Task: estimate the PET-OMAD-S (machine-learned potential) result for O1 S1 Sr2 (#123) (remark: doubtful: the cell and its end members may not have kept one structure).
Answer: energy of mixing from SrO and SrS in the Fm-3m structure 241.9 meV/atom